With r²SCAN+U, we obtain for Ni2CoMoO6 (Pna21, no. 33) a magnetic moment of 0.00 μB per atom.
Calculations on NaFeMoO5 (C2/c, no. 15) with r2SCAN meta-GGA yield a volume of 13.1 Å³ per atom.